Simulation summary

HSE predicts that the lithium-silicon pair (Liᵢ–Si_Hf) in monoclinic hafnium oxide has a binding energy (positive if they attract) (Fermi level at the host's own trapped hole's level) of 0.49 eV, a binding energy (positive if they attract) (Fermi level at mid-gap) of 1.09 eV and a binding energy (positive if they attract) (between neutral defects) of 1.81 eV.